Crystal, System, Method, Remark, Quadrupole coupling C_Q of ¹⁷O [MHz]
low-density a-InGaZnO4 (ρ = 5.53 g/cm³), "O atom (bonded to 1 In, 1 Ga and 1 Zn; 3.47 Å from the defect) at an O vacancy (charge +2; the missing O was bonded to 2 In and 1 Zn; nearest metals Zn at 2.8 Å, In at 2.9 Å, Zn at 3.2 Å, In at 3.3 Å and Ga at 3.6 Å)", LAK on r2SCAN geometries, such values missed their lab check; a learned potential made the glass, 3.61